Computed values

formula & space group & system & functional & remark & result & expt. \\
\hline
ferroelectric LiTaO3 & - & substitutional Ni on the Ta site, 1 in 8 & B1WC & - & theoretical largest energy gap near the Fermi level 1.999 eV; theoretical energy gap between occupied and unoccupied states 0.601 eV; net μ_spin per cell 1 Bohr magnetons; largest on-site spin moment 0.175 Bohr magnetons & undoped LiTaO3 (R3c): band gap = 4.7 eV \\
SrNiH6 & R-3m & - & LDA & - & theoretical largest energy gap near the Fermi level 1.862 eV; theoretical energy gap between occupied and unoccupied states 1.862 eV & - \\
Mg2ScSbO6 & R3 & - & DD-r2SCANH & - & theoretical largest energy gap near the Fermi level 7.051 eV; theoretical energy gap between occupied and unoccupied states 7.051 eV & - \\
OsSbTe & P2_1/c & - & HSE & - & theoretical largest energy gap near the Fermi level 1.450 eV; theoretical energy gap between occupied and unoccupied states 1.450 eV & - \\
ZrSn2PtS8 & C2/m & - & HSE & - & theoretical largest energy gap near the Fermi level 1.564 eV; theoretical energy gap between occupied and unoccupied states 1.564 eV & - \\
Ba2AlNbO6 & P4/mmm & neutral O vacancy (next to 2 Al), 40-atom cell & HSE & doubtful: the moment doesn't fit the electron count, so bands are partly filled on this k-mesh & theoretical largest energy gap near the Fermi level 1.819 eV; theoretical energy gap between occupied and unoccupied states 0.000 eV; net μ_spin per cell 1.5 Bohr magnetons; largest on-site spin moment 0.213 Bohr magnetons & - \\
LuWO4Cl & P-1 & substitutional I on the Cl site, 1 in 4 & HSE & - & theoretical largest energy gap near the Fermi level 3.611 eV; theoretical energy gap between occupied and unoccupied states 3.611 eV & - \\
Ca2Nb2O7 & Fd-3m & Ba substituting for Nb, 1 in 8 & HSE & - & theoretical largest energy gap near the Fermi level 2.308 eV; theoretical energy gap between occupied and unoccupied states 0.442 eV; net μ_spin per cell 3 Bohr magnetons; largest on-site spin moment 0.609 Bohr magnetons & undoped Ca2Nb2O7 (phase not stated): band gap = 4.3 eV (powder) \\
PtSi3As2 & P1 & - & DD-r2SCANH & - & theoretical largest energy gap near the Fermi level 0.711 eV; theoretical energy gap between occupied and unoccupied states 0.711 eV & - \\
Cs2TlCl5 & I4mm & neutral Cl vacancy (1-fold site), 32-atom cell & DSH & doubtful & theoretical largest energy gap near the Fermi level 2.939 eV & - \\
KCaClBr2 & Cmcm & - & HSE & - & theoretical largest energy gap near the Fermi level 5.851 eV; theoretical energy gap between occupied and unoccupied states 5.851 eV & - \\
CaGe2O5 & Pbam & Sn substituting for Ca, 1 in 4 & r²SCAN & doubtful & theoretical largest energy gap near the Fermi level 1.529 eV & - \\